Computed values

We ran r2SCAN on an In atom (bonded to 5 O at 2.07 to 2.20 Å) in non-crystalline InGaZnO4 formed by cooling at 270 kelvin per picosecond (defect-free, quenched sample 6) (remark: such values missed their lab check, which had only other elements; a learned potential made the glass) and found that its quadrupole coupling C_Q of ¹¹⁵In is 354 MHz and its field-gradient asymmetry η is 0.13.